First-principles data

Compound; System; Theory; Vertical ionisation energy (VIE) [eV]
gaseous Co(CO)3(NO); name: tricarbonyl(nitrosyl)cobalt; B2GP-PLYP-D3(BJ)//ωB97X-D3(BJ); 8.23